DFT results

[HSE06 hybrid DFT] Ba4FeIrO8 [Cmmm]: computed band gap Eg = 1.42 eV
[r2SCAN meta-GGA] Sn2Cd2SbP3 (31-1) surface [#5] (remark: may be polar): surface energy γ = 0.63 J m⁻²
[r2SCAN, from the optical spectrum] CoFe3 [#123]: Drude plasma energy ħω_p = 6.32 eV
[Boltzmann equation in r2SCAN, with Te's mass set to 32.1] Al2SiTe [#122], temperature: 300, mass of: Te, mass: 32.1: directionally averaged κL at 300 K from the r2SCAN phonon BTE with one element's mass altered = 25.71 W m-1 K-1, maximum directional κL at 300 K from the r2SCAN phonon Boltzmann transport equation with one element's mass modified = 25.76 W m-1 K-1, lowest directional κL at 300 K (r2SCAN, phonon BTE, mass of one element altered) = 25.62 W m-1 K-1, κL,max/κL,min at 300 K (r²SCAN, BTE, mass of one element modified) = 1.01, r2SCAN BTE isotope-pure κph at T = 300 K, averaged over directions, with one element assigned a different mass = 26.04 W m-1 K-1, mean fractional linewidth ⟨Γ/ω⟩ at T = 300 K from the phonon BTE (r2SCAN, one element assigned a different mass) = 0.67 %
[rev-vdW-DF2] Sr2O(CN2) [C2/c]: volume per atom = 16.1 Å^3/atom
[perturbation theory (r2SCAN)] Zn3Sn2O7 [Cmc21]: electronic contribution to the dielectric constant as entered in AMSET = 4.4
[r2SCAN meta-GGA] PdPrSb (10-13) surface [#194]: work function = 2.99 eV
[r2SCAN meta-GGA] La3IrSi2 [Pnma]: calculated density = 7.04 g/cc, energy above the lowest-energy combination of other phases = 21 meV/atom, cohesive energy per atom = 5.57 eV atom⁻¹, density of states at the Fermi level = 0.32 per eV per atom
[r2SCAN with the gap of G0W0 from r2SCAN, with independent particles] MoBa3O6 [#225], gap: G0W0, wavelength: 450, height: 90: maximum principal index of refraction at λ = 450 nm = 2.19
[r2SCAN+U] MoGd2O6 [#142]: formation energy from the elements = -3.11 eV atom⁻¹
[r2SCAN+rVV10] Sn4LiSe5 [#12]: formation energy from the elements = -0.58 eV atom⁻¹
[r2SCAN+rVV10] Sn2Hg3Ag4Se9 [#1]: formation energy from the elements = -0.25 eV atom⁻¹
[PBE0] Dy2SrO4 [#62]: electronic part of the relative permittivity (εel) = 3.70, frequency of the lowest Γ-point optical mode = 56 cm⁻¹, highest zone-centre phonon wavenumber with the longitudinal-optical (LO) correction = 630 cm⁻¹
[r2SCAN meta-GGA] Mo4Nb5Ta2 [#12]: magnetic moment = 0.00 μB/atom
[r2SCAN with the gap of HSE06, with independent particles] Cd8TeS7 [#216]: maximum principal index of refraction at λ = 1550 nm = 2.38
[r2SCAN meta-GGA] PtLa3Si2 [#62]: volume per atom = 26.9 Å^3/atom
[Boltzmann equation in the hybrid HSE06] AlInMgS4 [#91], temperature: 300: orientationally averaged κph at T = 300 K from the BTE with HSE06 force constants = 5.39 W m-1 K-1, lowest directional lattice thermal conductivity at 300 K from the Boltzmann transport equation with HSE06 = 5.34 W m-1 K-1, lattice thermal conductivity anisotropy ratio κ_max/κ_min at 300 K (BTE, HSE06) = 1.03, average phonon broadening relative to mode frequency at 300 K from the BTE with the HSE06 hybrid functional = 1.87 %, off-diagonal share of the lattice thermal conductivity at 300 K in an HSE06 BTE calculation = 7.52 %
[r2SCAN meta-GGA] YHf3N4 [C2/m]: volume per atom = 12.2 Å^3/atom
[Boltzmann equation in r2SCAN] ZnCd3Se4 [#215]: fraction of the phonon thermal conductivity carried by interband tunneling at 300 K (r2SCAN BTE) = 2.70 %, ratio of maximum to minimum directional lattice thermal conductivity at 300 K from the Boltzmann transport equation with the r2SCAN functional = 1.00, r2SCAN BTE phonon thermal conductivity κph in the direction of poorest heat conduction at 300 K = 5.72 W m-1 K-1, average phonon broadening relative to mode frequency at 300 K from the BTE with the r2SCAN functional = 2.35 %, r2SCAN direction-averaged lattice thermal conductivity κL at 300 K = 5.72 W m-1 K-1
[r2SCAN meta-GGA] Fe6TcSi [#65]: volume per atom = 12.0 Å^3/atom
[r2SCAN meta-GGA] CsCl-type AgLi: calculated density = 6.12 g/cc, energy above the lowest-energy combination of other phases = 8 meV/atom, cohesive energy per atom = 2.38 eV atom⁻¹, density of states at the Fermi level = 0.28 per eV per atom [experimental value: density = 5.99 g/cm³ (CsCl type)]
[r2SCAN meta-GGA] TiVB4 [P6/mmm]: magnetic moment = 0.00 μB/atom
[r2SCAN meta-GGA] Li4TeO5 (001) surface [#2] (remark: may be polar): surface energy γ = 1.11 J m⁻²
[r2SCAN meta-GGA] calcite-type TiBO3 [R-3c]: calculated density = 3.77 g/cc, energy above the lowest-energy combination of other phases = 26 meV/atom, cohesive energy per atom = 6.74 eV atom⁻¹
[r2SCAN meta-GGA] BaGeTeO6 [P-6c2]: formation energy from the elements = -1.96 eV atom⁻¹
[an independent-particle absorption spectrum (r2SCAN+rVV10, shifted to HSE06's gap)] chalcopyrite CuGaTe2 [I-42d]: computed blueshift of the optical absorption onset from the electronic band gap = 0.06 eV, optical anisotropy Δn (589 nm) = 0.023, index of refraction at 589 nm = 4.07 [experimental value: refractive index = 2.83 (at 2480 nm)]
[r2SCAN meta-GGA] GaHf2 [#140]: bulk modulus = 125 GPa
[r2SCAN+U] In2MnNiO6 (111) surface [#14]: surface energy γ = 1.33 J m⁻²
[r2SCAN meta-GGA] Mg4Ti3O10 [Pbca], (010) surface: surface energy γ = 1.21 J m⁻²
[HSE06 hybrid DFT] lithium metaplumbate [#15]: formation energy from the elements = -1.42 eV atom⁻¹
[r2SCAN+rVV10] Zn2SiTe4 [#82]: magnetic moment = 0.00 μB/atom
[HSE06 hybrid DFT] pyrochlore lutetium stannate: formation energy from the elements = -2.61 eV atom⁻¹